Computed values

compound, space group, theory, volume per atom [Å3/atom]
Al2Si2O7, C2/m, MACE-MPA-0+D3(BJ) (machine-learned potential), 9.9
ordered Cs0.5K2.5H2F, C2/m, DFT-HSE06, 22.9
ordered In0.4Al0.2Ga0.4P0.8As0.2, Cm, DFT-HSE06, 22.8
CaCuAs, P-6m2, SevenNet-0 (machine-learned potential), 20.5
ordered Ga0.4Al0.6Sb, Cm, DFT-HSE06, 29.2
La2YSbP, Pmc2_1, DFT-r2SCAN, 28.8
Mg3Pb4Se7, C2/m, PET-OMAD-S (machine-learned potential), 25.0
MgZnO2, I41/amd, PET-OMat-S (machine-learned potential), 9.9